Computed values

crystal	system	method	remark	result
clean (110) surface of InP	neutral As atom on P's site, 1.47 nm² surface cell	r2SCAN+rVV10	-	average bond length between As in the outermost atomic layer and its host neighbors 2.61 angstrom; mean As–host bond length d_avg at a site in the second atomic layer 2.62 angstrom; mean distance from As in the third atomic layer to its bonded host neighbours 2.62 angstrom; ⟨d(As–host)⟩, layer 4 2.61 angstrom; average As–host bond length for As in the sixth atomic layer 2.61 angstrom
clean C(001)-2×1 (diamond)	neutral As atom on C's site, 1.01 nm² surface cell	r2SCAN+rVV10	a carrier lies partly on the slab's underside; includes a rearrangement of the surface; the reference's carrier lies at the surface, so it depends on that one's depth	average bond length between As in the outermost atomic layer and its host neighbors 1.98 angstrom